| Compound | Space group | System | Functional | Remark | Result | experiment |
|---|---|---|---|---|---|---|
| intermetallic ZrAgSn | No. 107 | - | LDA | - | heat of formation -0.20 eV atom⁻¹ | - |
| CsRb₂WO₃F₃ | No. 146 | - | r2SCAN | - | conduction-band effective mass 3.03 m_e | - |
| intermetallic CaCu₂Zn₂ | No. 139 | - | OFR2 | - | atomic volume 16.9 Å3/atom | - |
| intermetallic RuIr₃ | No. 221 | - | PBEsol | - | D_calc 20.31 g/cc; mean nearest-neighbour distance 2.696 Å; lattice constant a 3.812 Å; Ru-site bond length averaged over the 12 nearest neighbours 2.696 Å | - |
| ilmenite CdSnO3 | R-3 | -1.2% biaxial strain in the (10-10) plane | RS-DDH | - | theoretical minimum direct energy gap 3.449 eV | unstrained CdSnO3 (ilmenite, R-3): band gap 3.07 eV |
| barium gallium oxide Ba₂GaO₄ | No. 139 | - | PBEsol | - | isotropic shear modulus μ (Hill approximation) 39.77 GPa; Young's modulus (Voigt–Reuss–Hill average) 105.1 GPa; elastic constant C11 156.1 GPa; elastic constant C12 59.46 GPa; elastic constant C13 73.13 GPa; elastic constant C33 160.8 GPa | - |
| magnesium gold antimonide MgAuSb | No. 216 | - | r2SCAN-L | - | heat of formation -0.39 eV atom⁻¹ | - |
| Al₄NAs₃ | No. 38 | +1% equibiaxial strain in (010) | r2SCAN | doubtful: the average over energy may be far from the value at the Fermi level itself, and can even change the other way | density of electronic states g(E) within roughly 0.2 eV on either side of the Fermi level 0.078 states/eV per atom | - |